DFT results

[optB88-vdW//rev-vdW-DF2] CHOH adsorbed on Ru(0001) precovered with 1.3 chd per nm², 1.59 nm² cell, chd: 1,3-cyclohexadiene (remark: the same calculation in rev-vdW-DF2 missed its lab check on clean surfaces; an adsorbed state may be short-lived; the search may have missed a lower arrangement of the layer; the clean surface's cell may differ in width): change in adsorption energy from the clean surface (positive if weaker) = 0.01 eV
[DFT-PBEsol] rhombohedral LaAlO3, diffusion of interstitial indium, path: the lowest for long-range travel within one plane, charge +1 (remark: depends on the cell's size; not checked against measurements): migration barrier = 0.97 eV
[RPBE//rev-vdW-DF2] reaction IrCl(CO)3* → Ir(CO)3* + Cl* on Si-terminated IrSi(011) (axes b < a < c) precovered with 3.8 N(CH3)2 per nm², 1.57 nm² surface supercell (remark: it binds differently on the clean surface): energy of the transition state less that on the clean surface, both relative to the gas = 1.56 eV
[DFT-PBEsol] Si (Fd-3m), ordered Ti-for-Si substitution (1 per 16 Si sites), neutral Si15Ti supercell, space group F-43m, (111)[11-2] shear, all other stress components relaxed (remark: not checked against measurements; the structure may change to another form before the highest stress; the unstrained cell is only metastable, so the peak may mark the guest's rearrangement and not the crystal's failure; earlier instabilities weren't tested): engineering shear strain at the peak stress = 26.2 %, change in the ideal shear strength from the pure host's = -35.6 %
[PBEsol ΔSCF on r²SCAN+rVV10 geometries] clean wurtzite ZnO(10-10), C atom (bonded to 3 H and O) of intact adsorbed MeOH, surface coverage 0.75 nm⁻² (remark: not checked against measurements): core-level C 1s binding-energy shift (relative to C bonded to 3 H and O in gaseous MeOH) = -0.81 eV
[r²SCAN molecular dynamics] rearranged form of hydroxylated hexagonal La2O3(0001), with OH, recoil ejection of OH from the surface, kick along the outward normal to the group OH as a whole, which has 2 O-La bonds to the surface and whose O lies 0.76 Å below the highest atom, 1.20 nm² cell at 0 K, one trajectory after a recoil of 6.239 eV: magnetic moment within the OH's atomic spheres (at 54.62 fs) = 0.00 μB, magnetic moment within the OH's atomic spheres (at 65.12 fs) = 0.00 μB
[RPBE//r²SCAN+rVV10] β-Si3N4(0001) (NH2: 6.0 nm⁻², NH: 6.0 nm⁻²), etch step (*N)2SiF2 + HCl(g) + H2O(g) → (*N)SiClF2 + *NH + H2O(g) (HCl breaking the Si-N back bond, with H2O as the proton's relay; once the site has reacted with 1 HF; the site also has a dative bond to *NH2), 1.50 nm² supercell (remark: not checked against measurements; other bonds change too): reaction energy (from the separated reactants to the separated products, at the best site found) = -0.93 eV
[B3LYP-D4/C-PCM] cleavage of the Sc–N bond by aqueous OH⁻ in the ScCl2(H2O)-NHSc(OH)2(H2O) cluster model of ScN, with 3 extra water molecules treated explicitly, 1 mol L⁻¹ etchant, via hydrolysis (remark: this method missed its lab check; the metal has fewer neighbors than in many solids, so may react far more easily than its film; the metal may hold too few waters; ωB97M-V's barriers on metals are below measured ones; forms with a further bridge, which can be much lower, were left out): Gibbs energy rise at 25 °C (between the two points that set ωB97M-V's barrier) = 61.5 kJ/mol